Task: estimate the r²SCAN+rVV10 result for monoclinic KHg2F8 in No. 12.
Answer: formation energy -1.51 eV/atom

Q: What does r²SCAN shifted to the HSE06 gap give for orthorhombic Ga10Si2O19 in No. 36?
A: The refractive index at 589 nm (along a) is 1.77, the refractive index at 589 nm (along b) is 1.76 and the refractive index at 589 nm (along c) is 1.77.